| compound | system | functional | remark | ionization energy shift with respect to the bare film (referenced to the bulk band edge, average of both faces) [eV] |
|---|---|---|---|---|
| free-standing (101) slab of polar orthorhombic (Pca21) HfO$_2$ with 8 cation layers | polar axis along c, 1 NH$_3$ adsorbed on each surface per 36 Å² cell | one-shot HSE06 on r2SCAN+rVV10 orbitals and geometries | not checked against measurements; it may have no barrier to the lower form; sensitive to the arrangement of H; only metastable | -0.21 |